formula; space group; theory; energy relative to the wurtzite structure [meV/atom]
GaN; P63/mmc; PBEsol; 567.7